DFT results

Compound  Space group  Theory  Total spin magnetisation (μ₀M_spin) [T]
ZrWFe4  F-43m  r2SCAN + SOC  1.30